DFT results

1. cubic Cu2Al (space group Fm-3m): vdW-DF3-opt2 DOS within ~0.2 eV of EF 0.387 states/eV per atom, Fermi-surface average of vF 11.10 10⁵ m/s
2. TiGe2 (space group I4/mmm): DFT-PBEsol formation energy from the elements -0.36 eV atom⁻¹